DFT results

Within DFT-r2SCAN, CuFeS2 in #2 is found to have a net magnetization of 0.0 μB/atom.

Tl2CuBrF3 in #41 was studied in DFT-r2SCAN (remark: the magnetic order is undecided), where its net magnetization equals 0.0 μB/atom.

Within DFT-r2SCAN, kesterite-type Cu2MgSnS4 is found to have a net magnetization of 0.0 μB/atom.

KOH·2H2O in #99 was studied in DFT-PBEsol, where its net magnetization equals 0.0 μB/atom.

Within DFT-HSE06, CsAuS2 in #127 is found to have a net magnetization of 0.0 μB/atom.

MnCrIr2O5F3 in #31 was studied in DFT-r2SCAN, where its net magnetization equals 0.0 μB/atom.

Within r2SCAN+U, Cs2Ti2O5 in #43 is found to have a net magnetization of 0.0 μB/atom.

Within DFT-PBE, Nb7B6C3 in Cmmm is found to have a net magnetization of 0.0 μB/atom.

RbCu3O4 in #123 was studied in DFT-r2SCAN, where its net magnetization equals 0.0 μB/atom.

LaOsAl4Si2 in #123 was studied in DFT-PBE, where its net magnetization equals 0.0 μB/atom.

Within r2SCAN+U, KNiAlF6 in Imma is found to have a net magnetization of 0.0 μB/atom.

CrTiSiO5 in #5 was studied in r2SCAN+U, where its net magnetization equals 0.0 μB/atom.

Mn7O12 in P-1 was studied in DFT-r2SCAN, where its net magnetization equals 0.0 μB/atom.

Within r2SCAN+rVV10, HgAu2S2 in C2/c is found to have a net magnetization of 0.0 μB/atom.

Within DFT-r2SCAN, Cs2TlCrF6 in #225 (remark: the magnetic order is undecided) is found to have a net magnetization of 0.0 μB/atom.

LiBe2CrO4 in #166 was studied in r2SCAN+U, where its net magnetization equals 0.0 μB/atom.

Within r2SCAN+rVV10, Ta4C2PCl in #164 is found to have a net magnetization of 0.0 μB/atom.

NaTbSe2 in #166 was studied in r2SCAN+rVV10 (remark: 4f moments left out), where its net magnetization equals 0.0 μB/atom.

ZrTlGeTe in #129 was studied in DFT-r2SCAN, where its net magnetization equals 0.0 μB/atom.

Within r2SCAN+rVV10, CuFe2O2F4 in #136 is found to have a net magnetization of 0.0 μB/atom.

BaEuAl4O8 in #162 was studied in DFT-r2SCAN (remark: the magnetic order is undecided), where its net magnetization equals 0.5 μB/atom.

Within DFT-r2SCAN, Lu3Ni6Si2 in #229 is found to have a net magnetization of 0.0 μB/atom.

Within r2SCANh, beta-MnS in F-43m is found to have a net magnetization of 0.0 μB/atom.

Within DFT-PBE, NaMn2F6 in #12 is found to have a net magnetization of 1.0 μB/atom.

Within DFT-r2SCAN, SrFeO2F in #123 is found to have a net magnetization of 0.0 μB/atom.

Ni(NH3)2Cl2 in #8 was studied in HSE06+D3, where its net magnetization equals 0.0 μB/atom.

KCu4Se4 in #65 was studied in r2SCAN+rVV10, where its net magnetization equals 0.0 μB/atom.

KScSe2 in #164 was studied in r2SCAN+rVV10, where its net magnetization equals 0.0 μB/atom.

LiNpCu2P2 in #164 was studied in DFT-r2SCAN, where its net magnetization equals 0.7 μB/atom.

LiBaSb in #194 was studied in DFT-HSE06, where its net magnetization equals 0.0 μB/atom.

NaMn2AsS in #107 was studied in DFT-r2SCAN, where its net magnetization equals 0.0 μB/atom.

Within DFT-PBE, MgV2H7 in R-3m is found to have a net magnetization of 0.0 μB/atom.